SiO2 on Si(001) (model 3), Si dangling bond (backed by three Si, a model of the Pb1 centre) near the interface, 1.1 Å into the Si from interface 1; HISS (remark: one site in one model; shallow levels aren't counted); stable charge with the Fermi level at the VBM of Si: 1 e; stable charge with the Fermi level at the CBM of Si: 0.00 e